Simulation summary

low-density non-crystalline InGaZnO$_4$ (mass density 4.75 g/cm³), In atom (neighbours O at 2.05, 2.06, 2.19, 2.25 and 2.31 Å; nearest metal In at 3.20 Å; 2.76 Å from the defect) at interstitial H (charge +1; as a hydroxyl; nearest metals In at 2.8 Å, In at 2.8 Å, Ga at 2.8 Å, In at 2.9 Å and Ga at 2.9 Å)
functional: LAK ΔSCF on r²SCAN geometries
remark: not checked against measurements; a learned potential made the glass; without the cell's charged background, about 0.2 eV higher per unit of positive charge
core-level In 3d binding-energy shift (relative to its element's mean in the defect-free film): 0.64 eV